DFT (PBEsol) predicts that a neutral lutetium monovacancy in spinel Lu₂CdSe₄ (calculated in a cell of 28 atoms) has a mean outward NN displacement Δr around the defect of -0.019 angstrom and a maximum host-atom displacement Δr_max of 0.272 angstrom.
r²SCAN+rVV10 gives Ga₃Sc₂AlP₃N₃ (No. 8) (remark: doubtful: it includes the strain energy of another functional's geometry) a heat of formation of -1.00 eV atom⁻¹.
PBE+D3(BJ) predicts that an isolated sheet of HfO₂ (No. 164) (N = 2 layers) has a computed Eg of 4.76 eV. Experiment gives bulk HfO2 (monoclinic, P21/c) a band gap of 5.7 eV.
DFT (PBEsol) predicts that indium on the aluminum site (site 1 of 2) in Ni₄GaAl₃ (No. 123) (dopant: In, 16.7%) has a lattice parameter along the a axis of 5.797 angstrom, a cell parameter along the c axis of 2.900 angstrom, an average nearest-neighbor distance at the 8-coordinate dopant site of 2.592 angstrom and an atomic volume change ΔΩ/Ω0 of 3.588 %.
PET-MAD-S 1.6 (machine-learned potential) predicts that the (100) surface of NbMo5 (P2/m) (8.3 Å film) has a surface formation energy of 3.26 J/m^2.
LDA+U gives AsVO₄ (No. 63) a hole effective mass mh* harmonically averaged over directions of 2.367 m_0 and a largest single-site spin moment (m_max) of 1.878 μ_B.
DFT (PBE) predicts that the (0001) surface of TaW3 (R-3m) (3.7 Å film) has a surface formation energy of 3.30 J/m^2.
r2SCAN meta-GGA predicts that a wolframite InTaO₄(001) slab (10.3 Å thick film) has an average nearest-neighbor distance of 1.937 angstrom, a film thickness (nucleus to nucleus) of 9.470 angstrom and a separation of the closest pair of atoms of 1.817 angstrom.
DFT (PBE) predicts that a PdNi₂(100) slab (No. 71) (5.3 Å thick film) has a surface formation energy of 1.90 J/m^2.
DFT (PBEsol) predicts that the (11-20) surface of MoP (P-6m2) (8.0 Å film) has a density of electronic states g(E) within roughly 0.2 eV on either side of the Fermi level of 0.920 states/eV per atom.
PET-OMAD-S (machine-learned potential) gives the (11-20) surface of NbC (P63/mmc) (4.7 Å film) a surface formation energy of 3.19 J/m^2. Experiment gives NbC (Fm-3m) a mean surface energy of 2.35 J/m².
DFT (PBE) predicts that a Nb₃AsP₂(010) slab (No. 44) (10.1 Å thick film) has an average nearest-neighbor distance of 2.497 angstrom, a film thickness (nucleus to nucleus) of 8.865 angstrom and a separation of the closest pair of atoms of 2.401 angstrom.